First-principles data

We ran RPBE on the (012) surface of Ni3PtGe4 [P21/m] (remark: on (012), O next to Ge, H to Ni and Pt) and found that its DFT-RPBE energy of side-by-side H₂O dissociation products is -0.18 eV. We ran r²SCAN on La1 Pt3 [No. 221] and found that its D_calc is 16.07 g/cm³, its energy relative to competing phases is 141 meV/atom, its cohesive energy of the solid is 6.13 eV atom⁻¹ and its DOS(E_F) is 0.58 per eV per atom. When O6 Re1 Ta1 [No. 11] is calculated with TASK, the TASK-calculated energy separation between the lowest direct gap and the fundamental gap is 0.05 eV. We ran r²SCAN+rVV10 on Ge1 Sc1 V1 (001) [No. 139] and found that its surface energy is 1.14 J/m².